Simulation summary

Compound	Symmetry	System	Theory	Energy of formation [eV/atom]	measured
vanadia	Fdd2	-	r2SCAN+rVV10	-2.42	V2O5 (Pmmn): formation enthalpy -370.6 kcal/mol (298.15 K)
Tl2AlF5·H2O	Cmcm	-	r2SCAN	-2.43	-
Hg2MnO6U	C2	-	r2SCAN+U	-1.88	-
CaSe4SnSr2	Cmmm	-	r2SCAN+rVV10	-1.85	-
trigonal Cl6InNa3	-	-	PBE	-1.59	-
Cl3Pb	R-3	-	PBE	-0.84	-
I4La8Ru3	R-3m	-	PBEsol	-0.75	-
ClI2O3S	P-1	-	HSE06+D3	-0.65	-
Bi6Cd3Te2Cl8	P-1	no spin	r2SCAN+rVV10	-0.86	-
K2S2O7	Cm	-	PBE	-1.65	K2S2O7 (C2/c): formation enthalpy -475.4 kcal/mol
cuprous phosphate	Pmn2_1	-	r2SCAN	-1.22	-
F3Rb	R-3m	-	r2SCAN	-1.51	-
BiO6Re2	C2/c	-	r2SCAN	-1.61	-
LiMgNbRu	F-43m	-	r2SCAN	-0.02	-
Fe3GeO6	Ima2	-	r2SCAN+U	-1.69	-
ClH2O2Tm	P2_1/m	-	optB86b-vdW	-2.25	-
anhydrous lithium hydroxide	P4/nmm	-	HSE06	-1.61	formation enthalpy -487.23 kJ/mol (298 K)
Ta2TiV6	P-3m1	-	PBE	-0.04	-
BiGa2Sb	I-42d	-	PBE	-0.07	-
Ga3La3Mn2O12	R3	-	r2SCAN	-2.70	-
CrF5K	C2/c	-	r2SCAN+U	-2.87	-
Ti2TcIn	Fm-3m	-	r2SCAN	-0.31	-
CdLi2Mn4P4	Pmm2	-	r2SCAN	-0.60	-
Rb3LuF6	P21/c	-	r2SCAN	-3.55	-
BiBr6CsPb	P2_1/m	-	r2SCAN+rVV10	-1.16	-
MgNi4P2	P4_2/mnm	-	r2SCAN+rVV10	-0.57	-
As3BaCu2Mn2	P-4m2	-	r2SCAN	-0.58	-
Mn3ReO6	Pc	-	r2SCAN	-1.85	-
La2Ti3O9	I4mm	-	r2SCAN+U	-3.42	-
F5FeMn2O	P-42_1m	-	r2SCAN+U	-2.65	-
Cs2AuSbCl6	I4/mmm	-	r2SCAN	-1.39	-
tungstic oxide	P2_1/c	-	r2SCAN	-2.31	WO3 (monoclinic, P21/c): formation enthalpy -842.7 kJ/mol (298 K)